Computed values

NiZnC4N4 (P42/mcm) | HSE | computed band gap 5.32 eV
Sc₄AgCu₂Zn (R3̄m) | LDA | computed band gap 0.00 eV